Calculated properties

According to r2SCAN+U, VTcCl6 in P-1 has a ΔHf of -1.18 eV atom⁻¹.
In the lab, Ca3N2 (α, anti-bixbyite, Ia-3) shows a band gap of 1.55 eV. At the DD-RSH-CAM level, tricalcium dinitride (Ca3N2) in P-3m1, no. 164 shows a theoretical bandgap of 3.23 eV.
At the PBE level, K2MgIrO6 in Fm-3m shows a cell volume per atom of 12.8 Å^3/atom.
At the r2SCAN level, FeVMoO7 (iron vanadium molybdenum oxide) in R3, no. 146 shows a ΔHf of -2.12 eV atom⁻¹.
At the PBE level, Ho3Cu3Bi4 in I-43d shows a cell volume per atom of 23.6 Å^3/atom.
At the r2SCAN level, TlAgCdS2 in I-4m2 shows a ΔHf of -0.41 eV atom⁻¹.
At the r2SCAN+rVV10 level, LaAuN (lanthanum gold nitride) in C2/m, no. 12 shows a cell volume per atom of 20.3 Å^3/atom.
According to r2SCAN, rhodium diphosphide (RhP2) in Pnnm, no. 58 has a magnetic moment per atom of 0.00 Bohr magnetons per atom.
According to r2SCANh, BiSrO2I in Cmcm, no. 63 has a theoretical bandgap of 3.97 eV.
According to PBEsol+DMFT at 600 K with a fixed double counting, paramagnetic, Y2Co12Ni5 in R3m (double counting: fixed, kelvin: 600) has a DMFT gap in the paramagnetic phase of 0.0 eV, a m*/m_band (DMFT) of 2.0, a coefficient of the T-linear electronic heat capacity per formula unit in DMFT of 206.0 mJ/(mol K²), a max. long-lived local moment mz (DMFT, PM phase) of 0.7 μ_B and a largest single-axis instantaneous local moment from dynamical mean-field theory of 1.57 μ_B.
At the PBE level, Cs4RbMnS4 (cesium rubidium manganese sulfide) in I222, no. 23 shows a crystallographic density Dx of 3.29 g cm⁻³ and a cohesive energy (E_coh) of 2.96 eV atom⁻¹.
At the r2SCAN level, LiMnTe2 (lithium manganese telluride) in Pc, no. 7 shows a crystallographic density Dx of 4.76 g cm⁻³, an energy above the convex hull of competing phases of 181 meV/atom, a cohesive energy (E_coh) of 2.90 eV atom⁻¹ and a density of states at the Fermi energy of 0.26 per eV per atom.
At the r2SCAN level, GdScTa2B6 (gadolinium scandium tantalum boride) in Pmn21, no. 31 shows a modulus of elasticity in shear of 163 GPa and a Young modulus of 385 GPa.
At the r2SCAN level, Sr2CaWO6 (strontium calcium tungsten oxide) in Imm2, no. 44 shows a crystallographic density Dx of 5.81 g cm⁻³, an energy above the convex hull of competing phases of 67 meV/atom and a cohesive energy (E_coh) of 6.06 eV atom⁻¹.
According to r2SCAN, LaAg2 intermetallic in P6/mmm, no. 191 has a modulus of elasticity in shear of 16 GPa and a Young modulus of 44 GPa.
According to r2SCAN, NaAuF2 in R-3m has a cell volume per atom of 14.9 Å^3/atom.